Calculated properties

r²SCAN-D4//ωB97X-D3(BJ) predicts that the gas-phase dissociative electron attachment e⁻ + SiCpF2 → SiCpF⁻ (rearranged) + F (remark: not checked against measurements) has a thermochemical threshold at 0 K of 4.24 eV.